[DFT-HSE06] Si vacancy (V_Si) near the interface of SiO2 with the polar basal faces of 4H-SiC, within the 4H-SiC layer, 1.3 Å from its C-polar (000-1) face adjoining SiO2 at interface 2, site bonded to 4 C (remark: one site in one model; shallow levels aren't counted; the defect moves or rebonds away from this site): stable charge state in the p-type limit (E_F at the top of the 4H-SiC valence band) = 2 e, stable charge state at the CBM of 4H-SiC = -1 e